DFT results

Q: What does LAK give for orthorhombic Zr₃As₂ in Pnma, No. 62 (r2SCAN-relaxed structure, b < c < a)?
A: The product ρλ of resistivity and mean free path (constant mean free path, along a) is 31.8 ×10⁻¹⁶ Ω m², the product ρλ of resistivity and mean free path (constant mean free path, along b) is 38.6 ×10⁻¹⁶ Ω m², the product ρλ of resistivity and mean free path (constant mean free path, along c) is 26.5 ×10⁻¹⁶ Ω m² and the product ρλ of resistivity and mean free path (constant mean free path, from the conductivity's mean over directions) is 31.6 ×10⁻¹⁶ Ω m².

Q: What does HSE06 on r2SCAN geometries give for an O atom (neighbours Zn at 1.93 Å (which has 4 O), Zn at 2.09 Å (4 O), In at 2.18 Å (4 O), In at 2.23 Å (6 O); 3.15 Å from the defect) at an O vacancy (charge 0; the missing O was bonded to 2 In and 1 Ga; nearest metals In at 1.7 Å, In at 1.8 Å, Ga at 2.4 Å, Ga at 3.5 Å and In at 3.7 Å) in amorphous InGaZnO₄ cooled from the melt at 270 K/ps (remark: such values missed their lab check; a learned potential made the glass; includes a lasting rearrangement of the glass)?
A: The quadrupole coupling C_Q of ¹⁷O is 2.44 MHz and the field-gradient asymmetry η is 0.52.

Task: estimate the r2SCAN ΔSCF on r2SCAN+rVV10 geometries result for a surface Co atom (bonded to 9 Co, and to O of the adsorbate; 0.1 Å above the adsorbate-free surface's top heavy atom; one of 6 alike) beside reacted O2 (split into 2 × O (on Co)) on clean (0001) surface of cobalt (θ = 1.19 nm⁻²) (remark: other products may be lower; about the mean of a spin-split line).
Answer: core-level Co 2p3/2 binding-energy shift (relative to the substrate's own line) 0.03 eV, initial-state part of the Co 2p3/2 shift (relative to the substrate's own line) 0.01 eV and final-state (screening) part of the Co 2p3/2 shift (relative to the substrate's own line) 0.02 eV

Q: What does r2SCAN on HSE06 geometries give for N on O's site next to interstitial H in monoclinic HfO2 in P21/c (charge -1, spin 1/2, on the O site with 3 Hf at a mean 2.08 Å, about C1 symmetry, nucleus: O with 4 Hf at 2.11 to 2.26 Å, 2.2 Å from the atom with the most spin) (remark: this charge is never the stable one)?
A: The quadrupole coupling eQVzz/h of ¹⁷O is -0.35 MHz and the net spin on the atom (in its Voronoi cell) is 0.073 electrons.

Q: What does ωB97X-D3(BJ) give for gaseous CClI (name: chloroiodomethylene)?
A: The C-Cl distance is 1.690 Å, the C-I distance is 2.085 Å and the Cl-C-I angle is 110 degrees.

Q: What does scalar-relativistic r2SCAN give for the Mn–Cs pair (neutral atoms, isolated) (minimum-energy electronic state among those found)?
A: The energy of the next electron configuration found above the lowest (2 Å apart) is 0.35 eV, the energy of the next electron configuration found above the lowest (2.2 Å apart) is 0.54 eV, the energy of the next electron configuration found above the lowest (2.4 Å apart) is 0.43 eV, the energy of the next electron configuration found above the lowest (2.6 Å apart) is 0.35 eV, the energy of the next electron configuration found above the lowest (2.8 Å apart) is 0.31 eV and the energy of the next electron configuration found above the lowest (3 Å apart) is 0.24 eV.

Q: What does ωB97M-V/SMD//B3LYP-D4 give for the first intermediate in the aqueous cleavage of the Si-N bond of Si(NH2)3-NHSiF3 (a cluster model of silicon nitride) by HF with H3O⁺ (3 further explicit waters, etchant at 1 mol/L, its parts already together, associative path; at this point: adduct)?
A: The Si-N Wiberg bond order (bond to the leaving group) is 0.75, the intrinsic atomic orbital charge on the central Si is 1.76 e, the intrinsic atomic orbital charge on the leaving N is -1.20 e and the Si-O Wiberg bond order (new bond) is 0.47.

Q: What does harmonic transition-state theory on r2SCAN+rVV10//rev-vdW-DF2 give for the decomposition of *SiCl₂SiCl₃ to *SiCl₃ and *SiCl₂ over ScSi(010) terminated by both Sc and Si (lattice constants c < a < b) (remark: the same calculation in rev-vdW-DF2 missed its lab check on barriers; a bond is so stretched that an adsorbate may be little more than its pieces; only an estimate, as no saddle converged; further bonds break past the saddle)?
A: The log10 of the forward rate constant in s⁻¹ (200 °C) is 9.3, the log10 of the forward rate constant in s⁻¹ (300 °C) is 9.9 and the log10 of the forward rate constant in s⁻¹ (400 °C) is 10.4.

Q: What does RPBE on r2SCAN geometries give for sodium on the nickel site (NaNi) in orthorhombic NiSi (nickel monosilicide) in Pnma, No. 62 (rich conditions defined by equilibrium with the elemental solids or by vacancy formation energies falling to zero, other intermetallic or compound phases disregarded) (remark: not checked against measurements)?
A: The solution energy (Ni-rich, Na from bulk Na) is 4.16 eV and the solution energy (Si-rich, Na from bulk Na) is 3.23 eV.

Q: What does HSE06 on r2SCAN geometries give for a Ga atom (neighbours O at 1.84, 1.86 and 1.86 Å; nearest metal Ga at 2.90 Å; 1.81 Å from the defect) with the most spin in its sphere at an O vacancy (charge +1; the missing O was bonded to 1 In and 2 Ga; nearest metals Ga at 1.5 Å, Ga at 1.8 Å, In at 2.2 Å, Ga at 3.4 Å and In at 3.4 Å) in amorphous mixed oxide of indium, gallium and zinc in the atomic proportions 1:4:1 (remark: a learned potential made the glass; this form is never the stable one in HSE06)?
A: The net s spin on the atom (in its PAW sphere) is 0.050 electrons, the net p spin on the atom (in its PAW sphere) is 0.082 electrons and the net d spin on the atom (in its PAW sphere) is 0.018 electrons.

Task: estimate the rev-vdW-DF2 result for the breakup of surface-bound CH₃C into adsorbed CH₃ and a C adatom on the ruthenium/silicon-terminated (110) face of RuSi with the CsCl crystal structure (remark: not checked against measurements).
Answer: reaction energy (each species adsorbed separately) 0.90 eV

Q: What does DFT (PBEsol) give for a pair made of a manganese substitutional and the vacancy (MnIr–VIr) in Ir (iridium) (lowest-energy state along the hop path) (remark: a rival form or path lies close; this method missed its lab check)?
A: The relaxation volume is -7.2 Å³.